First-principles data

Task: estimate the PW91 result for Sc2Pb (P6_3/mmc, #194).
Answer: density of states within about 0.2 eV of the Fermi level 1.690 states/eV per atom

Task: estimate the GGA-PBE result for HfZrS4 (P2/m) (+2% biaxial strain in the (100) plane, other dimensions held) (remark: doubtful).
Answer: mean electron mass 0.66 m_e

Task: estimate the r²SCAN result for CsLaSn2O6 (I-42m) (remark: doubtful).
Answer: hole mass (harmonic mean over directions) 1.983 m_e

Experimentally, ZnBi2O6 (P42/mnm) has a = 4.841, c = 9.751 Å (trirutile, X-ray diffraction).
Q: What does GGA-PBE give for ZnBi2O6 (P42/mnm)?
A: The lattice constant a is 4.939 Å, the lattice constant c is 9.952 Å, the density is 7.925 g/cm³ and the mean distance to the nearest neighbour is 2.118 Å.

Task: estimate the HSE06@PBE result for In3GaTeSe3 (Cm) (-1% uniaxial strain along [001]).
Answer: computed smallest direct gap 0.949 eV

Task: estimate the GGA-PBEsol result for ordered NiGe0.5Si0.5 (P2_1/m, #11) ((001) plane strained biaxially by +2%, remaining dimensions unchanged).
Answer: mean distance to the nearest neighbour 2.315 Å, shortest distance from Ni to its first shell of neighbours 2.284 Å and longest distance from Ni to its first shell of neighbours 2.819 Å

Q: What does r²SCAN give for TaSi (Cmmm, #65)?
A: The transverse speed of sound in a polycrystal is 2.971 km/s and the elastic Debye temperature is 394.5 K.

Q: What does rev-vdW-DF2 give for CsGeClI2 (P4/mmm, #123)?
A: The volume is 39 Å³/atom.

Q: What does CHGNet 0.3.0 (machine-learned potential) give for Au2BiAsO8 (C2, #5) (+1% uniaxial deformation along [100])?
A: The volume is 17 Å³/atom.

As measured, unstrained LiNbO3 (R3c) has an optical gap of 3.81 eV (powder, direct allowed Tauc fit, UV-Visible Tauc plot).
Task: estimate the HSE06@PBE result for rhombohedral LiNbO3 (R3c, #161) (+4.5% shear deformation between [1-100] and [0001]).
Answer: computed band gap 5.4 eV

Task: estimate the EAM (force field) result for W4Mo3 (Fmmm, #69) ((001)-plane biaxial strain: -0.5%).
Answer: energy relative to the unstrained cell 1.294 meV/atom and mean in-plane stress, positive in tension -2.643 GPa

Task: estimate the r²SCAN result for RuCo2NiSi8 (R3m, #160) (-1.5% uniaxial deformation along [11-20]).
Answer: mean transverse strain 0.549 %